{"formula": "A-lanthana", "case": "oxygen vacancy adjacent to an aluminum dopant on a lanthanum site, +2 charge state, at the O site coordinated by 6 La (2.73 Å) and the one coordinated by 4 La (2.37–2.45 Å)", "xc": "r2SCAN", "Bader effective charge of an individual La atom at a distance of 3.5 Å from the defect center [e]": 2.10, "Bader effective charge of an individual La atom at a distance of 3.6 Å from the defect center [e]": 2.07, "Bader effective charge of an individual O atom at a distance of 3.8 Å from the defect center [e]": -1.37, "Bader effective charge of an individual La atom at a distance of 3.9 Å from the defect center [e]": 2.09, "Bader effective charge of an individual O atom at a distance of 4.3 Å from the defect center [e]": -1.37, "Bader effective charge of an individual O atom at a distance of 4.7 Å from the defect center [e]": -1.52}
{"formula": "Ta2N", "sg": "P-31m", "case": "La on Ta's site", "xc": "r2SCAN", "Bader charge on La [e]": 1.05, "La site moment, m(La) [μ_B]": 0, "defect relaxation volume [Å³]": 12.3, "shortest lanthanum-nitrogen distance [angstrom]": 2.33}
{"formula": "Nb₄N₃", "sg": "I4/mmm", "case": "lanthanum diffusion via vacancies, substituting for Nb, as a complex with a vacant Nb site", "xc": "r2SCAN", "Bader charge on La at the saddle point [e]": 1.43, "magnetic moment of La at the transition state [μ_B]": 0, "saddle-point relaxation volume [Å³]": 10.6, "shortest La-N interatomic distance at the saddle point [angstrom]": 2.36, "shortest La-Nb interatomic distance at the saddle point [angstrom]": 3.03}
{"formula": "Ir (iridium)", "sg": "Fm3̄m", "case": "cleavage through a sheet of La on Ir sites in the (111) plane, 3.91 La atoms/nm² (1 per 4 primitive surface cells), charge-neutral supercell, cleaved between atomic layers 2.22 Å apart, La on the relaxed cleavage surface", "xc": "r2SCAN", "remark": "r2SCAN probably overstates the clean faces' magnetism", "Bader charge on La [e]": 1.51, "shortest lanthanum-iridium distance [angstrom]": 2.963, "height of lanthanum relative to the outermost substrate atom [angstrom]": 1.18}